DFT results

crystal  case  method  remark  C_Q(⁶⁷Zn) [MHz]  quadrupolar asymmetry
low-density amorphous InGaZnO4 (5.24 g/cm³)  Zn atom (bonded to 4 O; 3.67 Å from the defect) at interstitial H (charge -1; as a hydroxyl; nearest metals Zn at 2.4 Å, Zn at 2.5 Å, Zn at 2.6 Å, In at 3.1 Å and Ga at 3.3 Å)  r2SCAN  such values missed their lab check; a learned potential made the glass; metals trap two of the electrons, and in HSE06 such forms are almost never as stable as charge +1; includes a lasting rearrangement of the glass  -26.3  0.40